HSE06 gives CuCd3Br8 (C2/m) a calculated Eg (monolayer) of 2.19 eV.

r2SCAN predicts that the (110) surface of Cs2NaInF6 (Fm-3m) (ending in 2 F over Cs2NaInF2) has a perpendicular relaxation of the outermost fluorine atoms away from the slab's central plane of -0.16 Å.